Calculations on an In atom (neighbours O at 2.03, 2.19, 2.24, 2.26, 2.29 and 2.30 Å; nearest metal Zn at 3.21 Å; 2.68 Å from the defect) at interstitial H (charge +1; as a hydroxyl; nearest metals Ga at 2.5 Å, Ga at 2.6 Å, In at 2.6 Å, In at 2.7 Å and In at 2.7 Å) in non-crystalline InGaZnO4 formed by cooling at 3 kelvin per picosecond with DFT (r2SCAN) (remark: not checked against measurements; a learned potential made the glass; without the cell's charged background, about 0.2 eV higher per unit of positive charge; with the core hole its sign may differ) yield an initial-state In 1s binding energy relative to the average for indium in the defect-free film of 0.28 eV and an initial-state chemical shift of the In 1s XPS binding energy from the same atom's defect-free value of 0.30 eV.